formula; case; theory; remark; result
gaseous AlMe2(dmp); name: (3-dimethylaminopropyl)dimethylaluminium; binary-encounter-Bethe (BEB) theory on G0W0 levels//ωB97X-D3(BJ); not checked against measurements; "total electron-impact ionization cross section at 10 eV 0.375 Å²; total electron-impact ionization cross section at 12 eV 1.32 Å²; total electron-impact ionization cross section at 15 eV 4.30 Å²; total electron-impact ionization cross section at 20 eV 10.4 Å²; total electron-impact ionization cross section at 30 eV 19.2 Å²; total electron-impact ionization cross section at 50 eV 25.9 Å²"
gaseous NbBr2; name: niobium dibromide; binary-encounter-Bethe (BEB) theory on G0W0 levels//ωB97X-D3(BJ); not checked against measurements; "total electron-impact ionization cross section at 10 eV 0.350 Å²; total electron-impact ionization cross section at 12 eV 1.33 Å²; total electron-impact ionization cross section at 15 eV 4.08 Å²; total electron-impact ionization cross section at 20 eV 7.70 Å²; total electron-impact ionization cross section at 30 eV 11.7 Å²; total electron-impact ionization cross section at 50 eV 14.1 Å²"
gaseous Ge(OEt)3; name: triethoxogermanium; binary-encounter-Bethe (BEB) theory on G0W0 levels//ωB97X-D3(BJ); not checked against measurements; "total electron-impact ionization cross section at 10 eV 0.132 Å²; total electron-impact ionization cross section at 12 eV 0.767 Å²; total electron-impact ionization cross section at 15 eV 3.11 Å²; total electron-impact ionization cross section at 20 eV 8.74 Å²; total electron-impact ionization cross section at 30 eV 17.3 Å²; total electron-impact ionization cross section at 50 eV 24.6 Å²"
gaseous PH2(OtBu); name: (tert-butoxy)phosphine; binary-encounter-Bethe (BEB) theory on G0W0 levels//ωB97X-D3(BJ); not checked against measurements; "total electron-impact ionization cross section at 10 eV 0.0629 Å²; total electron-impact ionization cross section at 12 eV 0.567 Å²; total electron-impact ionization cross section at 15 eV 2.15 Å²; total electron-impact ionization cross section at 20 eV 6.04 Å²; total electron-impact ionization cross section at 30 eV 11.8 Å²; total electron-impact ionization cross section at 50 eV 16.5 Å²"
gaseous IrF; name: iridium monofluoride; binary-encounter-Bethe (BEB) theory on G0W0 levels//ωB97X-D3(BJ); not checked against measurements; "total electron-impact ionization cross section at 10 eV 0.168 Å²; total electron-impact ionization cross section at 12 eV 0.856 Å²; total electron-impact ionization cross section at 15 eV 1.99 Å²; total electron-impact ionization cross section at 20 eV 3.83 Å²; total electron-impact ionization cross section at 30 eV 6.09 Å²; total electron-impact ionization cross section at 50 eV 7.85 Å²"
gaseous Si(OH)(OtBu); name: (tert-butoxo)(hydroxo)silicon; binary-encounter-Bethe (BEB) theory on G0W0 levels//ωB97X-D3(BJ); not checked against measurements; "total electron-impact ionization cross section at 10 eV 0.137 Å²; total electron-impact ionization cross section at 12 eV 0.650 Å²; total electron-impact ionization cross section at 15 eV 2.32 Å²; total electron-impact ionization cross section at 20 eV 6.35 Å²; total electron-impact ionization cross section at 30 eV 12.3 Å²; total electron-impact ionization cross section at 50 eV 17.2 Å²"
gaseous SiH2(NEt2)2; name: bis(diethylamino)silane (BDEAS); binary-encounter-Bethe (BEB) theory on G0W0 levels//ωB97X-D3(BJ); not checked against measurements; "total electron-impact ionization cross section at 10 eV 0.541 Å²; total electron-impact ionization cross section at 12 eV 1.28 Å²; total electron-impact ionization cross section at 15 eV 4.46 Å²; total electron-impact ionization cross section at 20 eV 11.9 Å²; total electron-impact ionization cross section at 30 eV 22.7 Å²; total electron-impact ionization cross section at 50 eV 31.2 Å²"
gaseous Pt(CO)2(PH3); name: dicarbonyl(phosphine)platinum; binary-encounter-Bethe (BEB) theory on G0W0 levels//ωB97X-D3(BJ); not checked against measurements; "total electron-impact ionization cross section at 10 eV 0.572 Å²; total electron-impact ionization cross section at 12 eV 1.78 Å²; total electron-impact ionization cross section at 15 eV 3.57 Å²; total electron-impact ionization cross section at 20 eV 7.40 Å²; total electron-impact ionization cross section at 30 eV 12.9 Å²; total electron-impact ionization cross section at 50 eV 17.3 Å²"
gaseous SiF3(NH3); name: amminetrifluorosilicon; binary-encounter-Bethe (BEB) theory on G0W0 levels//ωB97X-D3(BJ); not checked against measurements; "total electron-impact ionization cross section at 10 eV 0.151 Å²; total electron-impact ionization cross section at 12 eV 0.331 Å²; total electron-impact ionization cross section at 15 eV 0.643 Å²; total electron-impact ionization cross section at 20 eV 2.06 Å²; total electron-impact ionization cross section at 30 eV 4.95 Å²; total electron-impact ionization cross section at 50 eV 7.89 Å²"
gaseous Ba(OH)2; name: dihydroxobarium; binary-encounter-Bethe (BEB) theory on G0W0 levels//ωB97X-D3(BJ); "not checked against measurements; too low, as an outer core shell is left out"; "total electron-impact ionization cross section at 10 eV 0.388 Å²; total electron-impact ionization cross section at 12 eV 1.33 Å²; total electron-impact ionization cross section at 15 eV 2.72 Å²; total electron-impact ionization cross section at 20 eV 4.71 Å²; total electron-impact ionization cross section at 30 eV 7.05 Å²; total electron-impact ionization cross section at 50 eV 8.89 Å²"
gaseous AsH2(tBu); name: (tert-butyl)arsine; binary-encounter-Bethe (BEB) theory on G0W0 levels//ωB97X-D3(BJ); not checked against measurements; "total electron-impact ionization cross section at 10 eV 0.158 Å²; total electron-impact ionization cross section at 12 eV 0.736 Å²; total electron-impact ionization cross section at 15 eV 2.65 Å²; total electron-impact ionization cross section at 20 eV 6.64 Å²; total electron-impact ionization cross section at 30 eV 12.2 Å²; total electron-impact ionization cross section at 50 eV 16.2 Å²"
gaseous Pt(vtms)(CO)2; name: dicarbonyl(vinyltrimethylsilane)platinum; binary-encounter-Bethe (BEB) theory on G0W0 levels//ωB97X-D3(BJ); not checked against measurements; "total electron-impact ionization cross section at 10 eV 0.339 Å²; total electron-impact ionization cross section at 12 eV 1.90 Å²; total electron-impact ionization cross section at 15 eV 5.12 Å²; total electron-impact ionization cross section at 20 eV 12.0 Å²; total electron-impact ionization cross section at 30 eV 22.0 Å²; total electron-impact ionization cross section at 50 eV 29.9 Å²"
gaseous SnMe3(acac); name: (acetylacetonato)trimethyltin; binary-encounter-Bethe (BEB) theory on G0W0 levels//ωB97X-D3(BJ); not checked against measurements; "total electron-impact ionization cross section at 10 eV 0.347 Å²; total electron-impact ionization cross section at 12 eV 1.46 Å²; total electron-impact ionization cross section at 15 eV 4.24 Å²; total electron-impact ionization cross section at 20 eV 11.0 Å²; total electron-impact ionization cross section at 30 eV 20.7 Å²; total electron-impact ionization cross section at 50 eV 28.4 Å²"
gaseous YCl2(NEt2); name: dichloro(diethylamido)yttrium; binary-encounter-Bethe (BEB) theory on G0W0 levels//ωB97X-D3(BJ); not checked against measurements; "total electron-impact ionization cross section at 10 eV 0.286 Å²; total electron-impact ionization cross section at 12 eV 1.23 Å²; total electron-impact ionization cross section at 15 eV 4.43 Å²; total electron-impact ionization cross section at 20 eV 10.2 Å²; total electron-impact ionization cross section at 30 eV 18.1 Å²; total electron-impact ionization cross section at 50 eV 24.4 Å²"
gaseous SiH3(iPr-amd); name: (N,N'-diisopropylacetamidinato)silane; binary-encounter-Bethe (BEB) theory on G0W0 levels//ωB97X-D3(BJ); not checked against measurements; "total electron-impact ionization cross section at 10 eV 0.389 Å²; total electron-impact ionization cross section at 12 eV 1.15 Å²; total electron-impact ionization cross section at 15 eV 4.29 Å²; total electron-impact ionization cross section at 20 eV 11.5 Å²; total electron-impact ionization cross section at 30 eV 21.9 Å²; total electron-impact ionization cross section at 50 eV 30.1 Å²"
gaseous CuEt; name: ethylcopper; binary-encounter-Bethe (BEB) theory on G0W0 levels//ωB97X-D3(BJ); not checked against measurements; "total electron-impact ionization cross section at 10 eV 0.248 Å²; total electron-impact ionization cross section at 12 eV 0.774 Å²; total electron-impact ionization cross section at 15 eV 1.94 Å²; total electron-impact ionization cross section at 20 eV 4.07 Å²; total electron-impact ionization cross section at 30 eV 7.10 Å²; total electron-impact ionization cross section at 50 eV 9.70 Å²"
gaseous AlH2(iPr); name: dihydrido(isopropyl)aluminium; binary-encounter-Bethe (BEB) theory on G0W0 levels//ωB97X-D3(BJ); not checked against measurements; "total electron-impact ionization cross section at 10 eV 0.0472 Å²; total electron-impact ionization cross section at 12 eV 0.497 Å²; total electron-impact ionization cross section at 15 eV 2.09 Å²; total electron-impact ionization cross section at 20 eV 5.42 Å²; total electron-impact ionization cross section at 30 eV 9.81 Å²; total electron-impact ionization cross section at 50 eV 12.9 Å²"
gaseous InCl(OEt); name: chloro(ethoxo)indium; binary-encounter-Bethe (BEB) theory on G0W0 levels//ωB97X-D3(BJ); not checked against measurements; "total electron-impact ionization cross section at 10 eV 0.120 Å²; total electron-impact ionization cross section at 12 eV 0.723 Å²; total electron-impact ionization cross section at 15 eV 2.51 Å²; total electron-impact ionization cross section at 20 eV 5.86 Å²; total electron-impact ionization cross section at 30 eV 10.5 Å²; total electron-impact ionization cross section at 50 eV 14.5 Å²"
gaseous TeI; name: tellurium monoiodide; binary-encounter-Bethe (BEB) theory on G0W0 levels//ωB97X-D3(BJ); not checked against measurements; "total electron-impact ionization cross section at 10 eV 0.690 Å²; total electron-impact ionization cross section at 12 eV 2.02 Å²; total electron-impact ionization cross section at 15 eV 4.44 Å²; total electron-impact ionization cross section at 20 eV 7.27 Å²; total electron-impact ionization cross section at 30 eV 10.3 Å²; total electron-impact ionization cross section at 50 eV 11.5 Å²"
gaseous Ga(SiMe3)Cl2; name: dichloro(trimethylsilyl)gallium; binary-encounter-Bethe (BEB) theory on G0W0 levels//ωB97X-D3(BJ); not checked against measurements; "total electron-impact ionization cross section at 10 eV 0.0235 Å²; total electron-impact ionization cross section at 12 eV 0.586 Å²; total electron-impact ionization cross section at 15 eV 3.25 Å²; total electron-impact ionization cross section at 20 eV 8.86 Å²; total electron-impact ionization cross section at 30 eV 16.2 Å²; total electron-impact ionization cross section at 50 eV 21.7 Å²"
gaseous NbCl5(PMe3); name: pentachloro(trimethylphosphine)niobium; binary-encounter-Bethe (BEB) theory on G0W0 levels//ωB97X-D3(BJ); not checked against measurements; "total electron-impact ionization cross section at 10 eV 0.0298 Å²; total electron-impact ionization cross section at 12 eV 1.10 Å²; total electron-impact ionization cross section at 15 eV 5.60 Å²; total electron-impact ionization cross section at 20 eV 14.4 Å²; total electron-impact ionization cross section at 30 eV 25.9 Å²; total electron-impact ionization cross section at 50 eV 34.4 Å²"
gaseous WCl3Br2; name: dibromotrichlorotungsten; binary-encounter-Bethe (BEB) theory on G0W0 levels//ωB97X-D3(BJ); not checked against measurements; "total electron-impact ionization cross section at 10 eV 0.112 Å²; total electron-impact ionization cross section at 12 eV 0.897 Å²; total electron-impact ionization cross section at 15 eV 4.25 Å²; total electron-impact ionization cross section at 20 eV 10.4 Å²; total electron-impact ionization cross section at 30 eV 17.8 Å²; total electron-impact ionization cross section at 50 eV 23.1 Å²"
gaseous BH(iPr)2; name: diisopropylborane; binary-encounter-Bethe (BEB) theory on Hartree-Fock orbitals with an ωB97M-V threshold; not checked against measurements; "total electron-impact ionization cross section at 10 eV 0.00742 Å²; total electron-impact ionization cross section at 12 eV 0.312 Å²; total electron-impact ionization cross section at 15 eV 1.69 Å²; total electron-impact ionization cross section at 20 eV 5.83 Å²; total electron-impact ionization cross section at 30 eV 12.1 Å²; total electron-impact ionization cross section at 50 eV 17.3 Å²"
gaseous SnH(NH2)3; name: triamidohydridotin; binary-encounter-Bethe (BEB) theory on G0W0 levels//ωB97X-D3(BJ); not checked against measurements; "total electron-impact ionization cross section at 10 eV 0.117 Å²; total electron-impact ionization cross section at 12 eV 0.800 Å²; total electron-impact ionization cross section at 15 eV 2.35 Å²; total electron-impact ionization cross section at 20 eV 5.21 Å²; total electron-impact ionization cross section at 30 eV 9.18 Å²; total electron-impact ionization cross section at 50 eV 12.3 Å²"
gaseous MoCl4(NEtMe); name: tetrachloro(ethylmethylamido)molybdenum; binary-encounter-Bethe (BEB) theory on G0W0 levels//ωB97X-D3(BJ); not checked against measurements; "total electron-impact ionization cross section at 10 eV 0.0915 Å²; total electron-impact ionization cross section at 12 eV 1.21 Å²; total electron-impact ionization cross section at 15 eV 4.94 Å²; total electron-impact ionization cross section at 20 eV 12.0 Å²; total electron-impact ionization cross section at 30 eV 21.5 Å²; total electron-impact ionization cross section at 50 eV 28.9 Å²"
gaseous MgH(NHMe); name: hydrido(methylamido)magnesium; binary-encounter-Bethe (BEB) theory on G0W0 levels//ωB97X-D3(BJ); not checked against measurements; "total electron-impact ionization cross section at 10 eV 0.335 Å²; total electron-impact ionization cross section at 12 eV 1.02 Å²; total electron-impact ionization cross section at 15 eV 2.35 Å²; total electron-impact ionization cross section at 20 eV 4.62 Å²; total electron-impact ionization cross section at 30 eV 7.42 Å²; total electron-impact ionization cross section at 50 eV 9.33 Å²"
gaseous BH(NH2); name: amidohydridoboron; binary-encounter-Bethe (BEB) theory on G0W0 levels//ωB97X-D3(BJ); not checked against measurements; "total electron-impact ionization cross section at 10 eV 0.237 Å²; total electron-impact ionization cross section at 12 eV 0.504 Å²; total electron-impact ionization cross section at 15 eV 1.10 Å²; total electron-impact ionization cross section at 20 eV 2.19 Å²; total electron-impact ionization cross section at 30 eV 3.80 Å²; total electron-impact ionization cross section at 50 eV 5.05 Å²"
gaseous GaMeI2; name: diiodo(methyl)gallium; binary-encounter-Bethe (BEB) theory on G0W0 levels//ωB97X-D3(BJ); not checked against measurements; "total electron-impact ionization cross section at 10 eV 0.140 Å²; total electron-impact ionization cross section at 12 eV 1.85 Å²; total electron-impact ionization cross section at 15 eV 4.78 Å²; total electron-impact ionization cross section at 20 eV 9.04 Å²; total electron-impact ionization cross section at 30 eV 14.0 Å²; total electron-impact ionization cross section at 50 eV 17.0 Å²"
gaseous TiH(iPr)3; name: hydridotriisopropyltitanium; binary-encounter-Bethe (BEB) theory on G0W0 levels//ωB97X-D3(BJ); not checked against measurements; "total electron-impact ionization cross section at 10 eV 0.622 Å²; total electron-impact ionization cross section at 12 eV 1.83 Å²; total electron-impact ionization cross section at 15 eV 5.32 Å²; total electron-impact ionization cross section at 20 eV 12.9 Å²; total electron-impact ionization cross section at 30 eV 23.3 Å²; total electron-impact ionization cross section at 50 eV 31.3 Å²"
gaseous Se(OiPr)2; name: diisopropoxoselenium; binary-encounter-Bethe (BEB) theory on G0W0 levels//ωB97X-D3(BJ); not checked against measurements; "total electron-impact ionization cross section at 10 eV 0.328 Å²; total electron-impact ionization cross section at 12 eV 1.04 Å²; total electron-impact ionization cross section at 15 eV 3.34 Å²; total electron-impact ionization cross section at 20 eV 8.84 Å²; total electron-impact ionization cross section at 30 eV 16.9 Å²; total electron-impact ionization cross section at 50 eV 23.7 Å²"
gaseous TiOF; name: fluorooxotitanium; binary-encounter-Bethe (BEB) theory on Hartree-Fock orbitals with an ωB97M-V threshold; "not checked against measurements; its ionization threshold is unsure"; total electron-impact ionization cross section at 10 eV 0.0582 Å²
gaseous AuI; name: gold monoiodide; binary-encounter-Bethe (BEB) theory on G0W0 levels//ωB97X-D3(BJ); not checked against measurements; "total electron-impact ionization cross section at 10 eV 0.349 Å²; total electron-impact ionization cross section at 12 eV 1.45 Å²; total electron-impact ionization cross section at 15 eV 3.63 Å²; total electron-impact ionization cross section at 20 eV 6.55 Å²; total electron-impact ionization cross section at 30 eV 10.0 Å²; total electron-impact ionization cross section at 50 eV 12.2 Å²"